Computed values

When lanthanum dialuminide (LaAl2) (P6/mmm) is calculated with DFT-PBEsol, the ΔHf is -0.45 eV atom⁻¹. In the lab, LaAl2 (Fd-3m) shows a formation enthalpy of -36 kcal/mol (298 K).
We ran HSE06@PBE on Nb2AgNaO6 (R3) (at 2 GPa) and found that its computed band gap Eg is 3.89 eV.